PBEsol run on PtCo2Ni2Si10 (R3m, No. 160) finished: E_form = -0.5 eV/atom
HSE06 run on ScAlTa2O8 (P2, No. 3), keeping the LuAlTa2O8 lattice finished: photon energy at which the absorption coefficient reaches 10 μm⁻¹ = 5.727 eV, reflectivity at 589 nm = 13.57 %, RI at 589 nm = 2.167, optical constant k at λ = 589 nm = 0.000, RI at 193 nm = 3.072, optical constant k at λ = 193 nm = 0.962
PBEsol run on Ga3NBi2 (P4/mmm) finished: E_form = 0.5 eV/atom
AM05 run on MgFe6As4 (P-6m2, No. 187) finished: magnetic moment = 0.3 μB per atom
DD-RSH-CAM run on La2SeO5 (Aem2, No. 39) finished: calculated energy band gap = 6.2 eV
LAK run on PtV (P4/mmm) finished: electronic density of states near the Fermi level (within about 0.4 eV) = 0.739 states/eV per atom
PBEsol run on Cd3ZnSeTe3 (P3m1, No. 156) finished: cell volume per atom = 31 Å3/atom
HISS run on Ti6AgIn (Pm-3, No. 200), pressurized to 1.5 GPa finished: electronic density of states near the Fermi level (within about 0.2 eV) = 0.270 states/eV per atom
r2SCAN run on ZnAu5P (P4/mmm, No. 123) finished: E_form = 0.1 eV/atom
HSE06+D3(BJ) run on As10Te3 (R-3m, No. 166), pressurized to 6 GPa finished: calculated energy band gap = 0.0 eV
MACE-MPA-0 (machine-learned potential) run on In4BNP4 (R3m, No. 160) finished: single-crystal elastic constant C44 = 22.02 GPa, Poisson's ratio ν_H in the Hill approximation = 0.348, Vickers hardness predicted by an empirical model = 3.922 GPa, longitudinal wave velocity of the polycrystalline aggregate = 4.835 km s⁻¹, polycrystalline shear wave velocity = 2.337 km s⁻¹, Debye temperature Θ_D from the average sound velocity = 282.4 K
HSE03 run on MnCo2Ni9 (P4/mmm) finished: electronic density of states near the Fermi level (within about 0.4 eV) = 0.338 states/eV per atom, spin polarization around the Fermi energy = -40.38 %, max. atomic spin moment m_s = 3.934 μB
PBEsol run on Ti2W5 (C2/m, No. 12), +0.8% [010] uniaxial strain finished: cell volume per atom = 16 Å3/atom
r2SCAN run on CsCaSbCl6 (P312, No. 149) finished: cell volume per atom = 37 Å3/atom
SevenNet-l3i5+D3(BJ) (machine-learned potential) run on ZnGa2GeO6 (P-3m1, No. 164) (remark: without LO-TO splitting) finished: ω_max(Γ) = 767 cm-1
HSE06 run on Mo4Mn5CrCo2 (C2/m, No. 12) finished: electronic density of states near the Fermi level (within about 0.4 eV) = 0.661 states/eV per atom, isotropic shear modulus μ (Hill approximation) = 113.7 GPa, E_VRH = 303.8 GPa, Poisson's ratio ν_H in the Hill approximation = 0.337, longitudinal wave velocity of the polycrystalline aggregate = 6.915 km s⁻¹, polycrystalline shear wave velocity = 3.432 km s⁻¹
r2SCAN run on LaAu2InO4 (C2/m) finished: calculated energy band gap = 1.8 eV
LDA run on CsCdCoH6 (P312) finished: CBM effective mass = 0.96 m_0
DD-RSH-CAM run on C7H8P4Te (P21, No. 4) finished: calculated direct band gap = 1.372 eV
HSE06 run on ZnTl3AsSe4 (P1) finished: a-axis length = 5.971 Å, b-axis length = 7.252 Å, cell length c = 7.319 Å, theoretical density = 6.713 g/cm3, average nearest-neighbor distance ⟨d_NN⟩ = 2.561 Å, shortest bond length from Tl to its first coordination sphere = 2.648 Å
HSE06 run on Tl2PbBr4 (C2/m) finished: cell volume per atom = 38 Å3/atom
HSE06 run on Pr2Zr2O5S2 (I4/mmm, No. 139), biaxial ε_∥ = -3%, (001) plane finished: max. atomic spin moment m_s = 1.901 μB
r2SCAN run on HfPtIn5 (P4/mmm) finished: theoretical density = 10.17 g/cm3, average nearest-neighbor distance ⟨d_NN⟩ = 2.871 Å, a-axis length = 4.631 Å, cell length c = 7.216 Å, average nearest-neighbor distance at the 8-coordinate Pt site = 2.776 Å
rVV10 run on C8H5IN2O6 (P-1, No. 2) finished: softest optical mode frequency at q = 0 (negative if unstable) = 19.13 cm-1
SCAN run on Sr2OTe (P4/nmm, No. 129) finished: directionally averaged hole effective mass (harmonic mean) = 0.713 m_0
PBEsol run on Fe2Pd3Ni3 (Pm), +0.75% biaxial strain in the (001) plane finished: a-axis length = 4.459 Å, b-axis length = 2.656 Å, cell length c = 8.595 Å, theoretical density = 10.12 g/cm3, average nearest-neighbor distance ⟨d_NN⟩ = 2.515 Å, shortest bond length from Fe to its first coordination sphere = 2.452 Å
r2SCAN+rVV10 run on α-NiMoO4, +2.4% equibiaxial strain in (100), other strain components zero finished: magnetic moment = 0.3 μB per atom
PET-OMAD-S (machine-learned potential) run on HfW2N (P4/nmm, No. 129) finished: isotropic shear modulus μ (Hill approximation) = 138.6 GPa, E_VRH = 355.9 GPa, single-crystal elastic constant C11 = 428.8 GPa, single-crystal elastic constant C12 = 200.2 GPa, single-crystal elastic constant C13 = 186.4 GPa, single-crystal elastic constant C33 = 465.9 GPa
MACE-MPA-0 (machine-learned potential) run on CaSc2Ni (P4/mmm) finished: E_form = -0.1 eV/atom
TASK run on Ga2Al2NP3 (Cm, No. 8), biaxial ε_∥ = +2%, (100) plane finished: CBM effective mass = 0.34 m_0
sX-LDA run on Br3F (Cmc21, No. 36) finished: calculated direct band gap = 2.771 eV, directionally averaged hole effective mass (harmonic mean) = 3.208 m_0
SevenNet-0 (machine-learned potential) run on Mo2CrRuN4 (P3m1, No. 156) finished: B_0 = 342 GPa